Computed values

r2SCAN+rVV10 predicts that P42/nmc tetragonal Hf₀.₅Zr₀.₅O₂, Zn on 9.38% of cation sites, compensating O vacancies on 4.69% of O sites (zero stress, one Zr₁₅Hf₁₄Zn₃O₆₁ special quasirandom structure (SQS)) (remark: not checked against measurements; the tetragonal cell is distorted, and is tetragonal only on average) has a shortest edge of the pseudocubic cell of 5.061 Å, a middle edge of the pseudocubic cell of 5.108 Å and a longest edge of the pseudocubic cell of 5.123 Å. r2SCAN gives antipolar o-ZrO₂ (Pbca) with 3.12% of cation sites occupied by Ca and 3.12% by Mo (zero stress, one Zr₃₀CaMoO₆₄ special quasirandom structure (SQS)) (remark: not checked against measurements) a shortest edge of the pseudocubic cell of 5.047 Å, a middle edge of the pseudocubic cell of 5.103 Å and a longest edge of the pseudocubic cell of 5.269 Å. PBEsol predicts that tetragonal (P42/nmc) HfO2 with uncompensated vacancies on 3.12% of the O sites (clamped to the polar phase's (001) plane at -2% biaxial strain, in its own lowest orientation, Hf32O62 cell) (remark: not checked against measurements) has a shortest edge of the pseudocubic cell of 4.914 Å, a middle edge of the pseudocubic cell of 5.123 Å and a longest edge of the pseudocubic cell of 5.178 Å. LDA gives tetragonal (P42/nmc) ZrO₂ doped with 6.25 at.% Ce (cation basis) (coherent with the (001) plane of the polar phase at +1% biaxial strain, in its own most stable orientation, one SQS supercell (Zr₃₀Ce₂O₆₄)) (remark: not checked against measurements) a shortest edge of the pseudocubic cell of 5.018 Å, a middle edge of the pseudocubic cell of 5.094 Å and a longest edge of the pseudocubic cell of 5.281 Å.